Crystal, Symmetry, Case, Functional, Remark, Result, experiment
AlN(0001) with 3/4 ML NH2 and 1/4 ML NH3 on the top-layer Al atoms, -, "HfCl4 adsorbed, 1.00 nm² periodic slab model", transition-state theory on optB88-vdW//r²SCAN+rVV10, not checked against measurements; the polar slab has an unscreened field, Arrhenius desorption activation energy of the intact molecule at 250 °C 1.40 eV; log10 k_des (k_des in s⁻¹) for desorption of the intact molecule at 150 °C 2.1; log10 k_des (k_des in s⁻¹) for desorption of the intact molecule at 250 °C 5.3; log10 k_des (k_des in s⁻¹) for desorption of the intact molecule at 350 °C 7.5; log10 k_des (k_des in s⁻¹) for desorption of the intact molecule at 450 °C 9.0, -
gas-phase dissociative ionization e⁻ + Rh(hfac)(CO) → Rh(hfac) + CO⁺ + 2 e⁻, -, hfac: hexafluoroacetylacetonato, PBE0-D3(BJ)//ωB97X-D3(BJ), not checked against measurements; a ground state's spin is unsure, 0 K thermochemical threshold energy 16.19 eV, -
elementary step Ru(CH2CHCHCH2)(CO)* + * → Ru(CO)* + CH2CHCHCH2* on Ru(0001), -, -, harmonic transition-state theory on RPBE//rev-vdW-DF2, -, "log10 of the forward rate constant in s⁻¹ at 200 °C 6.4; log10 of the forward rate constant in s⁻¹ at 300 °C 7.5; log10 of the forward rate constant in s⁻¹ at 400 °C 8.3; 300 °C reverse rate constant per site at unit coverages, log10(k/s⁻¹) 9.2", -
wurtzite ZnO, P63mc, interstitial Ni, hybrid DFT (HSE06), a lower state may be missing; this method missed its lab check on levels, "ZPL position for hole capture by a center of charge +1 2.30 eV; relaxation energy for hole capture in charge state +1 2.23 eV; mean phonon energy Eph for capture of a hole by the +1 charge state 26 meV; Huang–Rhys factor S (lower bound, hole capture, q = +1) 85.8; classical hole capture barrier (q = +1) 0.00 eV", -
gas-phase ligand exchange WH2Cp2 + AlCl3 → WHCp2Cl + AlHCl2, -, -, transition-state theory with Eckart tunneling on PBE0-D3(BJ)//ωB97X-D3(BJ), not checked against measurements; the pair may be trapped as a complex, log₁₀ of the rate coefficient in cm³ molecule⁻¹ s⁻¹ at 100 °C in the high-pressure limit -20.4; log₁₀ of the rate coefficient in cm³ molecule⁻¹ s⁻¹ at 200 °C in the high-pressure limit -19.0; log₁₀ of the rate coefficient in cm³ molecule⁻¹ s⁻¹ at 300 °C in the high-pressure limit -18.3; log₁₀ of the rate coefficient in cm³ molecule⁻¹ s⁻¹ at 400 °C in the high-pressure limit -17.9, -
α-cristobalite SiO2(101) with 4.9 single silanols per nm², -, "reaction O-H* + Hf(MeCp)2Me(OMe) → O-Hf(MeCp)2(OMe)* + CH4 (first ligand exchange), 1.63 nm² cell", transition-state theory on HSE06-D3(BJ)//r²SCAN+rVV10, r2SCAN+rVV10 missed its lab check on barriers; a higher saddle may lie on the way, common logarithm of the rate constant in s⁻¹ for the adsorbed reactant to cross the barrier at 100 °C -0.7; common logarithm of the rate constant in s⁻¹ for the adsorbed reactant to cross the barrier at 200 °C 2.1; common logarithm of the rate constant in s⁻¹ for the adsorbed reactant to cross the barrier at 300 °C 4.0; common logarithm of the rate constant in s⁻¹ for the adsorbed reactant to cross the barrier at 400 °C 5.2, -
SiHI3 adsorbed on Si-terminated TaSi2(10-12), -, -, detailed balance with unit sticking on rev-vdW-DF2, this method missed its lab check on binding energies, log10(kd/s⁻¹) for desorption at 200 °C 10.4; log10(kd/s⁻¹) for desorption at 300 °C 11.5; log10(kd/s⁻¹) for desorption at 400 °C 12.3, -
hafnon (HfSiO4), -, "N-H pair (N_O–H_i), charge 0, C1 symmetry, local vibrational mode: the highest of 3, mainly a stretch of N-H", PBEsol at r²SCAN's lattice, -, harm. freq. 3210 cm-1, -
"HCl* + * → Cl* + H* on Co/Si-terminated CoSi(100), with * a surface site", -, -, harmonic transition-state theory on RPBE//rev-vdW-DF2, -, "log10 of the forward rate constant in s⁻¹ at 200 °C 12.5; log10 of the forward rate constant in s⁻¹ at 300 °C 12.5; log10 of the forward rate constant in s⁻¹ at 400 °C 12.6; 300 °C reverse rate constant per site at unit coverages, log10(k/s⁻¹) 5.5; log10 of the reactive uptake coefficient per gas-surface collision at T = 300 °C -2.0", -
the gas-phase abstraction Ru(C2H5)Cp(CO)2 + CH3 → Ru(C2H4)Cp(CO)2 + CH4, -, -, r²SCAN-D4//ωB97X-D3(BJ), the same calculation in ωB97M-V missed its lab check on transition metals' reaction enthalpies, ΔH of reaction at 298 K -60.5 kJ mol⁻¹, -
the reaction SiCl2N(C(CH3)(NCH3))(CH3)* → Me-amd* + SiCl2* on Ni/Si-terminated NiSi(111), -, "Me-amd: N,N'-dimethylacetamidinate", RPBE//rev-vdW-DF2, -, barrier height from the adsorbed reactant to the transition state 0.51 eV, -
a-Al2O3 (7.2 OH/nm²), -, "I atom (bonded to Si; accepting an H bond from O) of intact adsorbed SiH2I2, areal coverage of 0.90 per square nanometer", r²SCAN+rVV10, "one small patch, and a learned potential made the glass; the surface is metastable, as it has a lower form; partly dissociated, with a bond stretched by over 18%; a bond of the surface opens", I-Si bond distance 2.45 Å; H···acceptor distance of the hydrogen bond accepted from O 2.85 Å; height h above the top non-H atom of the adsorbate-free slab 1.8 Å, -
CC(O)CHC(CF2)O adsorbed on the Cu (111) facet, -, -, rev-vdW-DF2, -, Bader charge on the adsorbate (net) -1.32 e; Δφ on adsorption at 0.9 nm² per adsorbate 1.09 eV; maximum harmonic vibrational wavenumber of the adsorbate 3068 cm-1, -
amorphous InGaZnO4 (cooled at 3 K/ps), -, "O atom (bonded to 3 In; 2.21 Å from the defect) at interstitial H (charge +1; as a hydroxyl; nearest metals Zn at 2.4 Å, In at 2.6 Å, In at 2.7 Å, In at 2.8 Å and In at 2.8 Å)", DFT (r2SCAN), "not checked against measurements; a learned potential made the glass; without the cell's charged background, about 0.2 eV higher per unit of positive charge; with the core hole its sign may differ", initial-state ΔBE(O 1s) vs. the O mean in the defect-free film -0.53 eV; initial-state chemical shift of the O 1s XPS binding energy from the same atom's defect-free value -0.02 eV, -
Si, -, substitutional Cd (CdSi), DD-RSH-CAM, a charge may not be stable, double acceptor level (1-/2-) above Ev 0.98 eV; double acceptor level (1-/2-) below Ec 0.11 eV, "Si (Fd-3m): defect level above the valence band = 0.55 eV (for Cd, double acceptor, singly charged level), defect level below the conduction band = 0.45 eV (for Cd, double acceptor, doubly charged level)"
gaseous SeH(OEt), -, name: ethoxohydridoselenium, B2GP-PLYP-D3(BJ)//ωB97X-D3(BJ), not checked against measurements, vertical IP 9.05 eV; adiabatic EA 0.55 eV; VDE of the anion 2.37 eV, -